First-principles data

According to LAK on r²SCAN geometries, an O atom (bonded to 1 In, 2 Ga and 1 Zn; 2.75 Å from the defect) at an O vacancy holding one H (charge -1; as H on metal; the missing O was bonded to 1 In, 1 Ga and 1 Zn; nearest metals In at 1.5 Å, Ga at 1.6 Å, Ga at 2.6 Å, Ga at 3.5 Å and Ga at 3.6 Å) in InGaZnO₄ in the amorphous state (remark: such values missed their lab check; a learned potential made the glass; the structure isn't a minimum in HSE06; metals trap two of the electrons, and in HSE06 such forms are almost never as stable as charge +1) has a nuclear quadrupole coupling constant C_Q of ¹⁷O of 2.48 MHz.